compound  case  theory  shortest bond length from Cu to the ligand's ring N [Å]  longest bond length from Cu to the ligand's ring N [Å]  shortest Cu–OH2 bond length [Å]  max. copper–water bond length r(Cu–Ow) [Å]
[Cu(C2H3N3)2(H2O)3]²⁺(aq)  square pyramidal, doublet, ligand bound by 2 ring N, protonated at ring N ×2; ligand, in any protonation state: 1,2,4-triazole  B3LYP-D4/C-PCM with no outer waters  1.975  1.983  2.052  2.261